At the one-shot HSE06 on r2SCAN+rVV10 orbitals and geometries level, a slab model of the orthorhombic Pca21 Hf0.5Zr0.5O2 (001) surface (free-standing, 6 cation layers) (P ∥ c, Hf/Zr layer-ordered, 1×2 supercell, passivated by 2 OH⁻ on the +P face and 2 H⁺ on the −P face, 2 Dy_Hf + 1 V_O per 53 Å², dopants in the top cation layer of the −P face) (remark: the same calculation in r2SCAN+rVV10 missed its lab check; includes a lasting rearrangement of the host; includes the doped film's leaving its phase with the dopants in the middle; includes a move of the O vacancy to the surface with the dopants in the middle) shows a segregation energy per Dy atom from the film center, negative if favored of 0.207 eV per Dy. According to PBEsol on r2SCAN+rVV10 geometries, a slab model of the orthorhombic Pca21 HfO2 (100) surface (free-standing, 6 cation layers) (polar c direction, nothing adsorbed, each 51 Å² 1×2 cell with 1 O vacancy and 2 Dy in place of Hf, Dy in the second cation plane from the top) (remark: the same calculation in r2SCAN+rVV10 missed its lab check; the doped film is only metastable with the dopants in the middle; includes a rearrangement of a face with the dopants in the middle) has a segregation energy per Dy atom from the film center, negative if favored of -0.242 eV per Dy. At the one-shot HSE06 on r2SCAN+rVV10 orbitals and geometries level, a freestanding (-111)-oriented monoclinic ZrO2 (P21/c) thin film with a thickness of 6 cation layers (clean surfaces, 2 Dy substituting for Zr and 1 O vacancy per 44 Å² cell, dopants in the surface cation layer) (remark: the same calculation in r2SCAN+rVV10 missed its lab check) shows a segregation energy per Dy atom from the film center, negative if favored of -0.969 eV per Dy.